Formula; Case; Method; Remark; Mean ICOHP of the intact back bonds to Hf before the modification (surface O bonded to 1 H of the added atoms) [eV]; Mean ICOHP of the intact back bonds to Hf after the modification (surface O bonded to 1 H of the added atoms) [eV]
originally adsorbate-free amorphous HfO2 following an uptake of 7.5 HCl per nm²; 1.20 nm² supercell; r2SCAN+rVV10; "a rebuilt layer, which a real surface needn't reach; from a provisional projection; one patch of a glass that a learned potential made"; -5.07; -3.58